one Kr atom on free-standing monolayer 1H-MoS2 with a hole of one ring (three Mo and three S columns), physically adsorbed; r²SCAN+rVV10; distance from the midplane of the sheet: 0.06 angstrom; distance to the defect center projected onto the sheet plane: 0.02 angstrom; Bader charge on Kr: -0.04 e; smallest separation between the guest krypton and any molybdenum atom of the host sheet: 3.63 angstrom; largest sheet-atom displacement: 0.03 angstrom; total magnetic moment: 0.00 Bohr magnetons
one In atom on free-standing pristine monolayer 1H-MoS2, at 6% biaxial tension, at its adsorption site; r²SCAN+rVV10 (remark: this method missed its lab check); distance from the sheet's mid-plane: 3.60 angstrom
one Cr atom on free-standing pristine monolayer 1H-MoS2, at 4% biaxial tension, where it lands; r²SCAN+rVV10 (remark: this method missed its lab check); distance from the sheet's mid-plane: 2.84 angstrom
one Ca atom on free-standing monolayer 1H-MoSe2 with a vacancy of one Mo and all its six Se neighbours, at the transition state for passing through; r²SCAN+rVV10; distance from the sheet's mid-plane: 0.00 angstrom; Bader charge of Ca: 1.43 e; site-projected moment of Ca (Hirshfeld scheme): 0.23 Bohr magnetons; net spin moment: 4 Bohr magnetons; nearest-neighbor Ca–Mo distance: 3.25 angstrom; energy cost of deforming the sheet: 0.50 eV
one Cl atom on free-standing monolayer h-BN with a four-atom hole (one N and its three neighbours) whose 6 rim atoms are replaced by O, where it lands; r²SCAN+rVV10; distance from the midplane of the sheet: 2.49 angstrom; Bader charge on Cl: -0.13 e; atomic magnetic moment of Cl, integrated over the PAW sphere: 0.64 Bohr magnetons; smallest separation between the guest chlorine and any oxygen atom of the host sheet: 2.57 angstrom; largest sheet-atom displacement: 0.07 angstrom; total magnetic moment: 1 Bohr magnetons
single Ta atom on suspended 1H-MoS2 monolayer with a nearest opposite-face pair of S vacancies at 2% biaxial tension, at its adsorption site; r²SCAN+rVV10 (remark: this method missed its lab check); distance from the sheet's mid-plane: 1.63 angstrom
isolated Ca atom on a suspended pristine 1T-ZrS2 monolayer, at its adsorption site; r²SCAN+rVV10 (remark: this method missed its lab check); distance from the sheet's mid-plane: 3.01 angstrom
single Ca atom on S-deficient freestanding monolayer 1T-SnS2, with a closest pair of S atoms removed from the top and bottom surfaces, at its adsorption site; r²SCAN+rVV10 (remark: this method missed its lab check); distance from the sheet's mid-plane: 3.16 angstrom
one N atom on unsupported monolayer graphene containing a six-atom ring vacancy with substitutional O at its 6 edge sites, at the saddle point for passage through the sheet; r²SCAN+rVV10 (remark: bonds of the sheet break open); distance from the midplane of the sheet: 0.58 angstrom; Bader charge on N: -1.41 e; atomic magnetic moment of N, integrated over the PAW sphere: 0.00 Bohr magnetons; smallest separation between the guest nitrogen and any carbon atom of the host sheet: 1.30 angstrom; largest sheet-atom displacement: 1.44 angstrom; substrate deformation energy: 6.00 eV
one C atom on free-standing monolayer h-BN with a four-atom hole (one N and its three neighbours), where it lands; r²SCAN+rVV10 (remark: bonds of the sheet break open); distance from the midplane of the sheet: 0.00 angstrom; Bader charge on C: 1.43 e; atomic magnetic moment of C, integrated over the PAW sphere: 0.49 Bohr magnetons; smallest separation between the guest carbon and any nitrogen atom of the host sheet: 1.31 angstrom; largest sheet-atom displacement: 0.41 angstrom; total magnetic moment: 2 Bohr magnetons
single V atom on S-deficient freestanding monolayer 1T-PtS2, with a closest pair of S atoms removed from the top and bottom surfaces, at its adsorption site; r²SCAN+rVV10 (remark: this method missed its lab check); distance from the sheet's mid-plane: 1.21 angstrom